DFT results

The (010) face of InGa$_{3}$N$_{2}$Sb$_{2}$ (Cm, monoclinic) (9.5 Å thick film) was studied in DFT-PBEsol, where its calculated lowest direct bandgap equals 0.401 eV.